Calculated properties

the gas-phase reaction IrI4 → IrI3 + I by PBE0-D3(BJ) → length of the Ir-I bond to the dissociating ligand before dissociation 2.526 Å, total Wiberg-Mayer bond order to the leaving ligand 0.81, inverse compliance constant of the breaking bond 192 N/m, Bader charge of the leaving ligand in the reactant -0.12 e, electronic bond dissociation energy without fragment relaxation 274 kJ/mol
gas-phase reaction IrI → Ir + I by PBE0-D3(BJ) (remark: spin-orbit coupling is treated only roughly) → length of the Ir-I bond to the dissociating ligand before dissociation 2.448 Å, total Wiberg-Mayer bond order to the leaving ligand 1.22, inverse compliance constant of the breaking bond 224 N/m, Bader charge of the leaving ligand in the reactant -0.11 e, electronic bond dissociation energy without fragment relaxation 285 kJ/mol